compound; space group; functional; magnetic moment per atom [μ_B/atom]
In₂Cr₂Ti₄N₅; P3̄m1; r2SCAN; 0.0
GdSnTaO6; P21/c; r2SCAN; 0.0
YInSe₂; R3̄m; HSE06+D3; 0.0
Rh4Zn2SnGe; P4/mmm; r2SCAN+rVV10; 0.0
Ba6SrCuSn8O24; Pmm2; r2SCANh; 0.0
Co4IrPd4; C2/m; r2SCAN; 1.2
La₂RhCu₂; Cmcm; r2SCAN; 0.0
Fe₅Pt₄Ge; P4/m; r2SCAN; 1.6
BeGa₂SnAs₄; I4̄2m; r2SCAN; 0.0
Ag₈PbMg₁₆CdGa₆S₃₂; P1; r2SCANh; 0.0
SrIrO₄; Pbcn; r2SCAN; 0.0
RbK2In3O6; P-3m1; r2SCAN; 0.0